pyrophyllite dehydroxylate (Al$_2$O$_{11}$Si$_4$) was studied in r2SCAN+rVV10, where its net magnetic moment μ equals 0.0 Bohr magnetons per atom.